DFT results

Within r²SCAN+rVV10, oxygen-deficient, lanthanum-doped ZrO<sub>2</sub> in the polar Pca21 structure (compensating vacancies on 1.56% of O sites, dopants on 6.25% of cation sites and filling adjacent cation layers one by one along the c axis) (zero external stress, Zr<sub>30</sub>La<sub>2</sub>O<sub>63</sub> periodic cell, one domain, index 1 for the long axis and 3 for the polar axis, pointing along P relative to fluorite) is found to have a clamped-ion piezoelectric constant e33 of 0.59 C/m², an internal-strain part of the piezoelectric constant e33 of -2.39 C/m² and a clamped-ion elastic constant C33 of 399 GPa.

Within r²SCAN+rVV10, Ca-Si co-doped wurtzite AlN with 8.33% Ca and 8.33% Si on the cation sites ((0001) film, equibiaxial strain -2%, one SQS realization (Al<sub>40</sub>Ca<sub>4</sub>Si<sub>4</sub>N<sub>48</sub>), single polarization domain) is found to have a clamped-ion piezoelectric constant e33 of -0.53 C/m², an internal-strain part of the piezoelectric constant e33 of 1.67 C/m² and a clamped-ion elastic constant C33 of 488 GPa.

Within r²SCAN+rVV10, polar orthorhombic (Pca21) HfO2 with Y on 6.25% of the cation sites and Ta on 6.25% of the cation sites (stress-free, one quasi-random Hf28Y2Ta2O64 cell, single domain, axis 1 the long one and 3 along the polarization as counted from fluorite) is found to have a clamped-ion piezoelectric constant e33 of 0.62 C/m², an internal-strain part of the piezoelectric constant e33 of -2.06 C/m² and a clamped-ion elastic constant C33 of 451 GPa.

Within r²SCAN+rVV10, wurtzite ZnO with Be on 8.33% of the cation sites ((0001) film at +2% biaxial strain, one quasi-random Zn44Be4O48 cell, single domain) is found to have a clamped-ion piezoelectric constant e33 of -0.61 C/m², an internal-strain part of the piezoelectric constant e33 of 2.21 C/m² and a clamped-ion elastic constant C33 of 296 GPa.

Within r²SCAN+rVV10, wz-AlN with a cation-site Gd concentration of 33.3% ((0001) film, equibiaxial strain -2%, one SQS realization (Al<sub>32</sub>Gd<sub>16</sub>N<sub>48</sub>), single polarization domain) is found to have a clamped-ion piezoelectric constant e33 of -0.70 C/m², an internal-strain part of the piezoelectric constant e33 of 2.01 C/m² and a clamped-ion elastic constant C33 of 377 GPa.

Within r²SCAN+rVV10, wz-Al<sub>0.67</sub>Sc<sub>0.33</sub>N with a cation-site Ga concentration of 16.7% ((0001) film, equibiaxial strain -3%, one SQS realization (Al<sub>24</sub>Sc<sub>16</sub>Ga<sub>8</sub>N<sub>48</sub>), single polarization domain) is found to have a clamped-ion piezoelectric constant e33 of -0.81 C/m², an internal-strain part of the piezoelectric constant e33 of 2.12 C/m² and a clamped-ion elastic constant C33 of 410 GPa.

Within r²SCAN+rVV10, polar orthorhombic HfO<sub>2</sub> (space group 29) with cation-site Sc at 6.25% and compensating O vacancies on 1.56% of the O sublattice (one Hf<sub>30</sub>Sc<sub>2</sub>O<sub>63</sub> quasi-random supercell as a single-domain (111) film, equibiaxial strain of -2%, Voigt axes set with 1 on the long axis and 3 on the polarization vector counted from the fluorite structure) is found to have a clamped-ion piezoelectric constant e33 of 0.60 C/m², an internal-strain part of the piezoelectric constant e33 of -2.12 C/m² and a clamped-ion elastic constant C33 of 472 GPa.

Within r²SCAN+rVV10, wz-AlN with a cation-site Sc concentration of 41.7% ((0001) film, equibiaxial strain +1%, one SQS realization (Al<sub>28</sub>Sc<sub>20</sub>N<sub>48</sub>), single polarization domain) (remark: functionals disagree widely) is found to have a clamped-ion piezoelectric constant e33 of -0.41 C/m² and an internal-strain part of the piezoelectric constant e33 of 3.80 C/m².

polar orthorhombic (Pca21) HfO2 with La on 6.25% of the cation sites, Gd on 6.25% of the cation sites and compensating vacancies on 3.12% of the O sites (stress-free, one quasi-random Hf28La2Gd2O62 cell, single domain, axis 1 the long one and 3 along the polarization as counted from fluorite) was studied in r²SCAN+rVV10, where its clamped-ion piezoelectric constant e33 equals 0.48 C/m², its internal-strain part of the piezoelectric constant e33 equals -1.33 C/m² and its clamped-ion elastic constant C33 equals 433 GPa.

Within r²SCAN+rVV10, wurtzite Al0.75Sc0.25N with Mg on 4.17% of the cation sites and O on 4.17% of the anion sites (stress-free, one quasi-random Al34Sc12Mg2N46O2 cell, single domain) is found to have a clamped-ion piezoelectric constant e33 of -0.47 C/m², an internal-strain part of the piezoelectric constant e33 of 2.81 C/m² and a clamped-ion elastic constant C33 of 379 GPa.

Within r²SCAN+rVV10, wz-AlN with a cation-site La concentration of 16.7% ((0001) film, equibiaxial strain +2%, one SQS realization (Al<sub>40</sub>La<sub>8</sub>N<sub>48</sub>), single polarization domain) is found to have a clamped-ion piezoelectric constant e33 of -0.55 C/m², an internal-strain part of the piezoelectric constant e33 of 2.04 C/m² and a clamped-ion elastic constant C33 of 377 GPa.

Within r²SCAN+rVV10, polar orthorhombic Hf<sub>0.5</sub>Zr<sub>0.5</sub>O<sub>2</sub> (space group 29) with cation-site Ga at 6.25% and compensating O vacancies on 1.56% of the O sublattice (one Hf<sub>15</sub>Zr<sub>15</sub>Ga<sub>2</sub>O<sub>63</sub> quasi-random supercell as a single-domain (001) film, equibiaxial strain of -2%, Voigt axes set with 1 on the long axis and 3 on the polarization vector counted from the fluorite structure) is found to have a clamped-ion piezoelectric constant e33 of 0.62 C/m², an internal-strain part of the piezoelectric constant e33 of -1.09 C/m² and a clamped-ion elastic constant C33 of 464 GPa.

wz-Al<sub>0.67</sub>Sc<sub>0.33</sub>N with a cation-site Y concentration of 16.7% ((0001) film, equibiaxial strain -1%, one SQS realization (Al<sub>24</sub>Sc<sub>16</sub>Y<sub>8</sub>N<sub>48</sub>), single polarization domain) was studied in r²SCAN+rVV10, where its clamped-ion piezoelectric constant e33 equals -0.54 C/m², its internal-strain part of the piezoelectric constant e33 equals 3.16 C/m² and its clamped-ion elastic constant C33 equals 331 GPa.

wz-ZnO with a cation-site Mg concentration of 16.7% ((0001) film, equibiaxial strain 0%, one SQS realization (Zn<sub>40</sub>Mg<sub>8</sub>O<sub>48</sub>), single polarization domain) was studied in r²SCAN+rVV10, where its clamped-ion piezoelectric constant e33 equals -0.59 C/m², its internal-strain part of the piezoelectric constant e33 equals 1.96 C/m² and its clamped-ion elastic constant C33 equals 304 GPa.

wurtzite Al0.83Sc0.17N with Lu on 16.7% of the cation sites (stress-free, one quasi-random Al32Sc8Lu8N48 cell, single domain) was studied in r²SCAN+rVV10, where its clamped-ion piezoelectric constant e33 equals -0.49 C/m², its internal-strain part of the piezoelectric constant e33 equals 2.77 C/m² and its clamped-ion elastic constant C33 equals 368 GPa.

o-HfO<sub>2</sub> (Pca2₁, polar) (film orientation (101), biaxial strain -1%, domain state: single, tensor axes: 1 = long axis, 3 = P direction from the fluorite reference) was studied in r²SCAN+rVV10, where its clamped-ion piezoelectric constant e33 equals 0.63 C/m², its internal-strain part of the piezoelectric constant e33 equals -2.13 C/m² and its clamped-ion elastic constant C33 equals 462 GPa.

Within r²SCAN+rVV10, wz-GaN with a cation-site In concentration of 16.7% ((0001) film, equibiaxial strain -2%, one SQS realization (Ga<sub>40</sub>In<sub>8</sub>N<sub>48</sub>), single polarization domain) is found to have a clamped-ion piezoelectric constant e33 of -0.92 C/m², an internal-strain part of the piezoelectric constant e33 of 1.59 C/m² and a clamped-ion elastic constant C33 of 469 GPa.

Within r²SCAN+rVV10, polar orthorhombic Hf<sub>0.5</sub>Zr<sub>0.5</sub>O<sub>2</sub> (space group 29) with cation-site Al at 6.25% and compensating O vacancies on 1.56% of the O sublattice (fully relaxed, one Hf<sub>15</sub>Zr<sub>15</sub>Al<sub>2</sub>O<sub>63</sub> special quasirandom structure (SQS), single-domain, x_1 along the long axis and x_3 along P, with P referenced to fluorite) is found to have a clamped-ion piezoelectric constant e33 of 0.56 C/m², an internal-strain part of the piezoelectric constant e33 of -1.93 C/m² and a clamped-ion elastic constant C33 of 448 GPa.

Within r²SCAN+rVV10, Zn-Ge co-doped wurtzite GaN with 4.17% Zn and 4.17% Ge on the cation sites (no applied stress, one SQS realization with cell contents Ga<sub>44</sub>Zn<sub>2</sub>Ge<sub>2</sub>N<sub>48</sub>, uniformly poled (one domain)) is found to have a clamped-ion piezoelectric constant e33 of -0.87 C/m², an internal-strain part of the piezoelectric constant e33 of 1.65 C/m² and a clamped-ion elastic constant C33 of 464 GPa.

Pca2₁ HfO<sub>2</sub> with 6.25% Sn on the cation sites (one Hf<sub>30</sub>Sn<sub>2</sub>O<sub>64</sub> quasi-random supercell as a single-domain (111) film, equibiaxial strain of -2%, Voigt axes set with 1 on the long axis and 3 on the polarization vector counted from the fluorite structure) was studied in r²SCAN+rVV10, where its clamped-ion piezoelectric constant e33 equals 0.61 C/m², its internal-strain part of the piezoelectric constant e33 equals -2.43 C/m² and its clamped-ion elastic constant C33 equals 475 GPa.

Within r²SCAN+rVV10, Mg-Hf co-doped wurtzite Al<sub>0.75</sub>Sc<sub>0.25</sub>N with 2.08% Mg and 2.08% Hf on the cation sites (no applied stress, one SQS realization with cell contents Al<sub>34</sub>Sc<sub>12</sub>HfMgN<sub>48</sub>, uniformly poled (one domain)) is found to have a clamped-ion piezoelectric constant e33 of -0.50 C/m², an internal-strain part of the piezoelectric constant e33 of 2.77 C/m² and a clamped-ion elastic constant C33 of 382 GPa.

Within r²SCAN+rVV10, wz-GaN with a cation-site Gd concentration of 8.33% ((0001) film, equibiaxial strain +3%, one SQS realization (Ga<sub>44</sub>Gd<sub>4</sub>N<sub>48</sub>), single polarization domain) is found to have a clamped-ion piezoelectric constant e33 of -0.75 C/m², an internal-strain part of the piezoelectric constant e33 of 2.21 C/m² and a clamped-ion elastic constant C33 of 387 GPa.

Within r²SCAN+rVV10, orthorhombic Pca2_1 Hf<sub>0.5</sub>Zr<sub>0.5</sub>O<sub>2</sub> doped with Si on 3.12% of the cation sites, with uncompensated vacancies on 3.12% of the O sites (fully relaxed, one Zr<sub>16</sub>Hf<sub>15</sub>SiO<sub>62</sub> special quasirandom structure (SQS), single-domain, x_1 along the long axis and x_3 along P, with P referenced to fluorite) is found to have a clamped-ion piezoelectric constant e33 of 0.63 C/m², an internal-strain part of the piezoelectric constant e33 of -1.90 C/m² and a clamped-ion elastic constant C33 of 423 GPa.

Al,Sc-codoped polar orthorhombic (Pca2_1) ZrO<sub>2</sub> with Al on 3.12% and Sc on 3.12% of the cation sites and compensating vacancies on 1.56% of the O sites (fully relaxed, one Zr<sub>30</sub>AlScO<sub>63</sub> special quasirandom structure (SQS), single-domain, x_1 along the long axis and x_3 along P, with P referenced to fluorite) was studied in r²SCAN+rVV10, where its clamped-ion piezoelectric constant e33 equals 0.61 C/m², its internal-strain part of the piezoelectric constant e33 equals -2.27 C/m² and its clamped-ion elastic constant C33 equals 427 GPa.